DFT results

- PdNi(10-10) surface [R-3m], t<sub>film</sub> = 4.6 Å: LDA (remark: doubtful: it includes the strain energy of another functional's geometry) surface energy per unit area 2.46 J/m2
- ScSbGa2YN5 [Imm2]: PBE (remark: doubtful: it includes the strain energy of another functional's geometry) formation energy from the elements -0.47 eV/atom
- BeCd<sub>3</sub>S<sub>2</sub>Se<sub>2</sub> [P3m1], neutral Cd vacancy (V<sub>Cd</sub>) (next to 4 Se), 32-atom cell, μ<sub>i</sub> = μ<sub>i</sub>(pure element): r²SCAN defect formation energy 3.37 eV
- YCI, nanosheet: PBE work function Φ 4.42 eV
- WMoSSe<sub>3</sub> [P3m1], neutral W-on-Mo antisite (W<sub>Mo</sub>), 24-atom cell, μ<sub>i</sub> = μ<sub>i</sub>(pure element): LDA (remark: doubtful: it includes the strain energy of another functional's geometry) defect formation energy 0.27 eV
- MnS [I-4m2], Mn-site Bi (Bi<sub>Mn</sub>), 1 out of 16: r2SCAN+rVV10 net μ<sub>spin</sub> per cell 4 Bohr magnetons, maximum local spin moment 4.126 Bohr magnetons
- In<sub>3</sub>GaTe<sub>4</sub>(100) surface [I-42m], t<sub>film</sub> = 4.1 Å: PBEsol calculated band-gap energy 0.47 eV
- MnZnCl<sub>4</sub>, nanosheet: HSE06 VBM depth below vacuum 7.92 eV
- Hf<sub>3</sub>TiO<sub>8</sub> [I-42m]: optB88-vdW formation energy from the elements -3.75 eV/atom
- Hf<sub>3</sub>Ge<sub>3</sub>N<sub>8</sub> [Imm2], N-site C (C<sub>N</sub>) (next to 2 Ge and 2 Hf), 1 out of 16: PBE (remark: doubtful: it includes the strain energy of another functional's geometry) energy of substitution 3.21 eV
- PtTe<sub>2</sub> [P-3m1], Te-site Se (Se<sub>Te</sub>), 1 out of 18: r2SCAN+D3(BJ) lattice parameter a 4.021 angstrom, lattice constant c 5.280 angstrom, average distance from the dopant site to its 3 nearest neighbors 2.598 angstrom, relative variation of the volume per atom -0.764 %
- Al2Cu [P-3m1], (10-10) surface, 12.5 Å film: PBEsol electronic DOS in a window of about ±0.2 eV centered on the Fermi energy 0.357 states/eV per atom
- SnPtSe2S2, sheet: HSEsol calculated band-gap energy 1.53 eV
- TiNb [Cmmm], neutral Ti-on-Nb antisite, 32-atom cell: PBE average outward movement of the atoms coordinating the defect site 0.025 angstrom, largest displacement of a host atom 0.070 angstrom
- wurtzite AlP [P6<sub>3</sub>mc]: PBE formation energy from the elements -0.63 eV/atom [lab value: AlP (sphalerite, F-43m): formation enthalpy = -0.8633 eV/atom]
- NbMo [Cmmm], neutral Nb-on-Mo antisite (Nb<sub>Mo</sub>), Nb-rich chemical potentials, 32 atoms per supercell, biaxial ε<sub>∥</sub> = -1.5% in (100): MACE-MPA-0 (machine-learned potential) defect formation energy 0.07 eV
- brucite (MgH<sub>2</sub>O<sub>2</sub>), nanosheet, thickness of 2 layers: HSE06@PBE electron affinity 0.86 eV
- Ga<sub>2</sub>Al<sub>3</sub>As<sub>3</sub>Sb<sub>2</sub>(11-20) surface [R3m], t<sub>film</sub> = 6.2 Å: PBEsol VBM depth below vacuum 5.05 eV
- Sc<sub>2</sub>InN<sub>3</sub>(10-10) surface [P-3m1], t<sub>film</sub> = 8.4 Å: PBE (remark: doubtful: it includes the strain energy of another functional's geometry) surface energy per unit area 2.85 J/m2
- L12 PtAu3 [Pm-3m], neutral Au-on-Pt antisite, 32-atom cell: r²SCAN average outward movement of the atoms coordinating the defect site 0.016 angstrom, largest displacement of a host atom 0.016 angstrom
- monoclinic NaOH [P21/m], (010) surface, 8.4 Å film: r²SCAN electron affinity 1.19 eV
- BiSbSeTe<sub>2</sub> [R3m], nanosheet, thickness of 3 layers: rSCAN (remark: doubtful) VBM depth below vacuum 4.93 eV
- 3R-NbSe<sub>2</sub>, nanosheet, thickness of 2 layers: rev-vdW-DF2 electronic DOS in a window of about ±0.2 eV centered on the Fermi energy 0.881 states/eV per atom
- Si<sub>6</sub>GeSn<sub>5</sub> [P3m1], Sn-site Mg (Mg<sub>Sn</sub>) (site 5 of 5), 1 out of 15: PBE lattice parameter a 4.190 angstrom, lattice constant c 21.11 angstrom, average distance from the dopant site to its 4 nearest neighbors 2.640 angstrom, relative variation of the volume per atom -0.123 %